First-principles data

According to HSE06, anatase O2Ti has a theoretical VBM–CBM gap of 3.64 eV. Measurements on it find a band gap of 3.2 eV (anatase, bulk).

At the r²SCANh level, olivine-type GeMg2S4 shows a theoretical VBM–CBM gap of 3.48 eV.

At the r2SCAN level, trigonal Co6H5Ni6 (P-3m1, #164) shows a theoretical VBM–CBM gap of 0.00 eV.

At the r2SCAN level, monoclinic B2O7Sn2 (C2/m, #12) shows a theoretical VBM–CBM gap of 2.76 eV.

According to r2SCAN, orthorhombic N2OTa2 (Ibca, #73) has a theoretical VBM–CBM gap of 0.00 eV.

At the r²SCAN+U level, triclinic CoO6Pd2Zr (P-1, #2) shows a theoretical VBM–CBM gap of 0.19 eV.

At the r²SCAN+rVV10 level, cubic CoSe4Y2 (Fd-3m, #227) shows a theoretical VBM–CBM gap of 1.08 eV.

At the HSE06 level, rhombohedral BeFeS2 (R3m, #160) shows a theoretical VBM–CBM gap of 2.61 eV.

According to HSE06, triclinic Li2C2O4·10H2O (P-1, #2) has a theoretical VBM–CBM gap of 5.31 eV.

According to r²SCANh, monoclinic O4Y2 (C2/m, #12) has a theoretical VBM–CBM gap of 5.40 eV.

According to r2SCAN, hexagonal NY (P6_3/mmc, #194) has a theoretical VBM–CBM gap of 1.11 eV. Measurements on NY (Fm-3m) find a band gap of 1.5 eV.

According to r²SCAN+rVV10, In2RuMoSe6 (R-3m) has a theoretical VBM–CBM gap of 0.00 eV.